## WSi4C5 [R3m]
DFT (r2SCAN) results
density of states within about 0.4 eV of the Fermi level: 0.194 states/eV per atom

## trigonal Al₂PrSi₂ (101̄1) [#164], 12.7 Å thick film
DFT (PBEsol) results
surface energy: 0.91 J/m2

## monoclinic Ag₂Pd₇Ca₃ [#12]
r²SCAN+SOC results
density of states within about 0.4 eV of the Fermi level: 0.431 states/eV per atom

## IrSF [P3m1], sheet, 4 layers
DFT-LDA results
remark: doubtful: the gap is so narrow that the bands may be crossed or inverted
calculated band gap: 0.04 eV

## tetragonal CoIrRu [#107], v_{Co}× defect, 27-atom simulation cell, with respect to the elemental phases
PET-OMat-S (machine-learned potential) results
defect formation energy: 1.98 eV

## tetragonal InLi₂SbSe₄ [#119]
PET-MAD-S 1.6 (machine-learned potential) results
volume: 22.3 Å³/atom

## hexagonal ordered Ba₀.₈₇₅Sr₀.₁₂₅S [#187]
hybrid DFT (HSE06) results
density: 4.270 g/cm³
mean distance to the nearest neighbour: 3.148 Å
lattice constant a: 8.734 Å
lattice constant c: 7.684 Å
mean distance from Ba to its 6 nearest neighbours: 3.177 Å
mean distance from Sr to its 6 nearest neighbours: 3.119 Å

## orthorhombic NbVO₄ (010) [#60], 11.5 Å thick film
hybrid DFT (HSE06) results
electron affinity: 4.08 eV